Calculated properties

When HfZrSiGeO8 [I-4m2] is calculated with hybrid DFT (HSE06) (remark: doubtful: it includes the strain energy of another functional's geometry), the energy of mixing from HfZrSi2O8 and HfZrGe2O8 in the I-4m2 structure is 7.555 meV/atom.